Crystal, System, Theory, Remark, Result
the reaction CH3CH* + O* → CH3C* + OH* on Pt(111), -, harmonic transition-state theory on r2SCAN+rVV10//rev-vdW-DF2, "the same calculation in rev-vdW-DF2 missed its lab check on barriers; the path may rise further; only an estimate, as no saddle converged", "log10 k_fwd (s⁻¹ per site, unit coverages) at 200 °C -0.7; log10 k_fwd (s⁻¹ per site, unit coverages) at 300 °C 1.6; log10 k_fwd (s⁻¹ per site, unit coverages) at 400 °C 3.3; log10 of the reverse rate coefficient in s⁻¹ per surface site at 300 °C, for unit coverages of the reacting species -5.7"
reaction Ir(Me-amd)(CO)2* → Ir(Me-amd)(CO)* + CO* on Ir(111) precovered with 5.6 NH per nm², "1.61 nm² cell, Me-amd: N,N'-dimethylacetamidinate", harmonic transition-state theory on RPBE//rev-vdW-DF2, "the layer has a lower arrangement that the search missed; the saddle has no imaginary mode on a rigid slab; the layer rearranges into a higher form than its reference, and a lower one may exist; the search may have missed a lower arrangement of the layer; may be too fast, as any rise to the separated fragments isn't counted; the reactant is unbound in this method, so this means little", log10 of the rate constant of the forward reaction in s⁻¹ at 200 °C 7.5; log10 of the rate constant of the forward reaction in s⁻¹ at 300 °C 8.4; log10 of the rate constant of the forward reaction in s⁻¹ at 400 °C 9.1
the reaction CF4* → CF3* + F* on Rh(100), -, harmonic transition-state theory on optB88-vdW//rev-vdW-DF2, the same calculation in rev-vdW-DF2 missed its lab check on barriers; the program warned about an electronic state, "log10 of the rate constant of the forward reaction in s⁻¹ at 200 °C -4.0; log10 of the rate constant of the forward reaction in s⁻¹ at 300 °C -0.9; log10 of the rate constant of the forward reaction in s⁻¹ at 400 °C 1.2; log10 of the reverse rate coefficient in s⁻¹ per surface site at 300 °C, for unit coverages of the reacting species -5.6; log₁₀ of the surface reaction probability per collision from the gas phase at 300 °C -13.8"
the reaction Al(C2H5)3I* → Al(C2H5)2I* + C2H5* on Al/Cu-terminated θ-CuAl2(101), -, harmonic transition-state theory on optB88-vdW//rev-vdW-DF2, "the same calculation in rev-vdW-DF2 missed its lab check on barriers; the surface itself rearranges; the barrier may be too low, as DFT didn't follow the whole path", log10 of the rate constant of the forward reaction in s⁻¹ at 200 °C 6.1; log10 of the rate constant of the forward reaction in s⁻¹ at 300 °C 7.1; log10 of the rate constant of the forward reaction in s⁻¹ at 400 °C 7.9
the reaction CH3C(CH3)NC(CH3)NCH(CH2)CH2* → CH3C(CH2)NC(CH3)NCH(CH2)CH2* + H* on Al-terminated NiAl(100), -, harmonic transition-state theory on RPBE//rev-vdW-DF2, -, "log10 of the rate constant of the forward reaction in s⁻¹ at 200 °C 2.5; log10 of the rate constant of the forward reaction in s⁻¹ at 300 °C 4.4; log10 of the rate constant of the forward reaction in s⁻¹ at 400 °C 5.8; log10 of the reverse rate coefficient in s⁻¹ per surface site at 300 °C, for unit coverages of the reacting species 1.6"
decomposition of adsorbed Ru(acac)3 to adsorbed Ru(acac)2 and adsorbed acetylacetonate on the ruthenium (0001) surface precovered with 15.7 zinc atoms per square nanometer, "1.59 nm² cell, acac: acetylacetonate", harmonic transition-state theory on RPBE//rev-vdW-DF2, "DFT didn't follow the whole path; may be too fast, as any rise to the separated fragments isn't counted; the reactant is unbound in this method, so this means little", log10 of the rate constant of the forward reaction in s⁻¹ at 200 °C -15.9; log10 of the rate constant of the forward reaction in s⁻¹ at 300 °C -11.1; log10 of the rate constant of the forward reaction in s⁻¹ at 400 °C -7.8
reaction Al(CH3)2Cl* → Al(CH3)Cl* + CH3* on Al-terminated RuAl(100) precovered with 1.9 tmm per nm², "1.07 nm² cell, tmm: trimethylenemethane", harmonic transition-state theory on RPBE//rev-vdW-DF2, "the barrier may be too high, as the path starts above the reactants' lowest state; no saddle, and the path may rise further; may be too fast, as any rise to the separated fragments isn't counted", "log10 of the rate constant of the forward reaction in s⁻¹ at 200 °C -0.6; log10 of the rate constant of the forward reaction in s⁻¹ at 300 °C 1.6; log10 of the rate constant of the forward reaction in s⁻¹ at 400 °C 3.2; log10 of the reactive sticking probability at 300 °C, assuming no blocking by the layer -13.3"
"CF3C(O)CHC(CF2)OH* → CF2C(O)CHC(CF3)O* + H* step on the (001) face of Al/Cu-terminated η2-CuAl, indexed with b < c < a", -, harmonic transition-state theory on rev-vdW-DF2, this method missed its lab check on barriers; the surface itself rearranges, "log10 of the rate constant of the forward reaction in s⁻¹ at 200 °C 7.7; log10 of the rate constant of the forward reaction in s⁻¹ at 300 °C 8.7; log10 of the rate constant of the forward reaction in s⁻¹ at 400 °C 9.3; log10 of the reverse rate coefficient in s⁻¹ per surface site at 300 °C, for unit coverages of the reacting species -0.1"
MoO2I2(ads) → MoO2I(ads) + I(ads) on Mo(110) at a C2H5 precoverage of 3.6 nm⁻², 1.12 nm² surface supercell, harmonic transition-state theory on rev-vdW-DF2, "this method missed its lab check on clean surfaces' barriers; the layer rearranges into a higher form than its reference, and a lower one may exist; no saddle, as the path falls straight to the products; may be too fast, as any rise to the separated fragments isn't counted", "log10 of the rate constant of the forward reaction in s⁻¹ at 200 °C 12.1; log10 of the rate constant of the forward reaction in s⁻¹ at 300 °C 12.1; log10 of the rate constant of the forward reaction in s⁻¹ at 400 °C 12.2; log10 of the reactive sticking probability at 300 °C, assuming no blocking by the layer 0.0"
reaction Al(C2H5)(Cp)* → Al(Cp)* + C2H5* on Al-terminated D023-ZrAl3(110), -, harmonic transition-state theory on RPBE//rev-vdW-DF2, "no saddle, as the path falls straight to the products", "log10 of the rate constant of the forward reaction in s⁻¹ at 200 °C 12.9; log10 of the rate constant of the forward reaction in s⁻¹ at 300 °C 12.8; log10 of the rate constant of the forward reaction in s⁻¹ at 400 °C 12.8; log10 of the reverse rate coefficient in s⁻¹ per surface site at 300 °C, for unit coverages of the reacting species 8.9"
"loss of one H atom from adsorbed HCHO to the Si/Ti-terminated Ti5Si3(0001) surface, leaving HCO* and H*", -, harmonic transition-state theory on RPBE//rev-vdW-DF2, the program warned about an electronic state, "log10 of the rate constant of the forward reaction in s⁻¹ at 200 °C 3.9; log10 of the rate constant of the forward reaction in s⁻¹ at 300 °C 5.5; log10 of the rate constant of the forward reaction in s⁻¹ at 400 °C 6.7; log10 of the reverse rate coefficient in s⁻¹ per surface site at 300 °C, for unit coverages of the reacting species -3.6; log₁₀ of the surface reaction probability per collision from the gas phase at 300 °C 0.0"
dissociation of adsorbed Al(CH3)3 into adsorbed Al(CH3)2 and CH3 on the Al/Ir-terminated IrAl(110) surface bearing 7.8 Cl atoms per nm², 1.02 nm² surface supercell, harmonic transition-state theory on optB88-vdW//rev-vdW-DF2, "the same calculation in rev-vdW-DF2 missed its lab check on clean surfaces' barriers; the layer rearranges into a higher form than its reference, and a lower one may exist; it may split as it lands; only an estimate, as no saddle converged", log10 of the rate constant of the forward reaction in s⁻¹ at 200 °C 9.5; log10 of the rate constant of the forward reaction in s⁻¹ at 300 °C 10.2; log10 of the rate constant of the forward reaction in s⁻¹ at 400 °C 10.6
the reaction NiHCl* → NiCl* + H* on Al-terminated Ni2Al3(10-11), -, harmonic transition-state theory on optB88-vdW//rev-vdW-DF2, the same calculation in rev-vdW-DF2 missed its lab check on barriers, "log10 of the rate constant of the forward reaction in s⁻¹ at 200 °C 9.8; log10 of the rate constant of the forward reaction in s⁻¹ at 300 °C 10.4; log10 of the rate constant of the forward reaction in s⁻¹ at 400 °C 10.9; log10 of the reverse rate coefficient in s⁻¹ per surface site at 300 °C, for unit coverages of the reacting species 9.3"
"loss of one H atom from adsorbed CH3CHNCH3 to the Co/Si-terminated CoSi2(110) surface, leaving CH3CNCH3* and H*", -, harmonic transition-state theory on RPBE//rev-vdW-DF2, -, "log10 of the rate constant of the forward reaction in s⁻¹ at 200 °C 10.7; log10 of the rate constant of the forward reaction in s⁻¹ at 300 °C 11.1; log10 of the rate constant of the forward reaction in s⁻¹ at 400 °C 11.3; log10 of the reverse rate coefficient in s⁻¹ per surface site at 300 °C, for unit coverages of the reacting species 9.0; log₁₀ of the surface reaction probability per collision from the gas phase at 300 °C -2.2"
"H transfer from adsorbed SiHCl3 to the surface, leaving adsorbed SiCl3, on Si-terminated C54-TiSi2(111) already bearing 1.7 C6H6 per square nanometer", 1.82 nm² surface supercell, harmonic transition-state theory on optB88-vdW//rev-vdW-DF2, "the same calculation in rev-vdW-DF2 missed its lab check on clean surfaces' barriers; an adsorbed state may be short-lived; no saddle, as the path falls straight to the products; may be too fast, as any rise to the separated fragments isn't counted", log10 of the rate constant of the forward reaction in s⁻¹ at 200 °C 11.9; log10 of the rate constant of the forward reaction in s⁻¹ at 300 °C 11.9; log10 of the rate constant of the forward reaction in s⁻¹ at 400 °C 12.0
cyclo[CH(O)CHCHCHCHCH]_ad + O_ad → cyclo[CCHCH(O)CHCHCH]_ad + OH_ad on the (110) surface of W, -, harmonic transition-state theory on rev-vdW-DF2, this method missed its lab check on barriers, "log10 k_fwd (s⁻¹ per site, unit coverages) at 200 °C -2.2; log10 k_fwd (s⁻¹ per site, unit coverages) at 300 °C 0.5; log10 k_fwd (s⁻¹ per site, unit coverages) at 400 °C 2.4; log10 of the reverse rate coefficient in s⁻¹ per surface site at 300 °C, for unit coverages of the reacting species 7.0"
Al(C2H5)2(Cp)* ⟶ Al(C2H5)2* + (Cp)* on Al/Co-terminated CoAl (110), -, harmonic transition-state theory on RPBE//rev-vdW-DF2, "an adsorbate's ring lies on the surface, and has nearly left its metal; the program warned about an electronic state; no saddle was found on the path", log10 of the rate constant of the forward reaction in s⁻¹ at 200 °C 12.1; log10 of the rate constant of the forward reaction in s⁻¹ at 300 °C 12.7; log10 of the rate constant of the forward reaction in s⁻¹ at 400 °C 13.1
the reaction CO2* → CO* + O* on Ni/Si-terminated NiSi(111) precovered with 8.6 CO per nm², 1.16 nm² cell, harmonic transition-state theory on r2SCAN+rVV10//rev-vdW-DF2, "the same calculation in rev-vdW-DF2 missed its lab check on clean surfaces' barriers; the layer rearranges into a higher form than its reference, and a lower one may exist", log10 of the rate constant of the forward reaction in s⁻¹ at 200 °C 8.0; log10 of the rate constant of the forward reaction in s⁻¹ at 300 °C 8.8; log10 of the rate constant of the forward reaction in s⁻¹ at 400 °C 9.5
reaction RhCl(CO)* → RhCl* + CO* on Si-terminated MnP-type RhSi(011) (axes b < a < c) precovered with 3.8 Cl per nm², 1.58 nm² surface supercell, harmonic transition-state theory on optB88-vdW//rev-vdW-DF2, "the same calculation in rev-vdW-DF2 missed its lab check on clean surfaces' barriers; the barrier may be too high, as the path starts above the reactants' lowest state; the saddle has no imaginary mode on a rigid slab", "log10 of the rate constant of the forward reaction in s⁻¹ at 200 °C 1.6; log10 of the rate constant of the forward reaction in s⁻¹ at 300 °C 3.5; log10 of the rate constant of the forward reaction in s⁻¹ at 400 °C 4.8; log10 of the reverse rate coefficient in s⁻¹ per surface site at 300 °C, for unit coverages of the reacting species 6.4"
elementary step WOF4* → WF4* + O* on the Si termination of tetragonal WSi2(112) at 18.5 nm⁻² W precoverage, 1.24 nm² surface supercell, harmonic transition-state theory on r2SCAN+rVV10//rev-vdW-DF2, "the same calculation in rev-vdW-DF2 missed its lab check on clean surfaces' barriers; an adsorbed state may be short-lived; it may split as it lands; the barrier may be too high, as the path starts above the reactants' lowest state; the surface itself rearranges; the layer is metastable; may be too fast, as any rise to the separated fragments isn't counted; further bonds break past the saddle", log10 of the rate constant of the forward reaction in s⁻¹ at 200 °C 1.4; log10 of the rate constant of the forward reaction in s⁻¹ at 300 °C 3.4; log10 of the rate constant of the forward reaction in s⁻¹ at 400 °C 4.8
MoI4* + H* → MoI3* + HI* step on the (110) facet of tetragonal-phase MoSi2 with Mo/Si termination, -, harmonic transition-state theory on rev-vdW-DF2, "this method missed its lab check on barriers; no saddle, and the path may rise further", "log10 k_fwd (s⁻¹ per site, unit coverages) at 200 °C -2.6; log10 k_fwd (s⁻¹ per site, unit coverages) at 300 °C 0.2; log10 k_fwd (s⁻¹ per site, unit coverages) at 400 °C 2.1; log10 of the reverse rate coefficient in s⁻¹ per surface site at 300 °C, for unit coverages of the reacting species 12.8"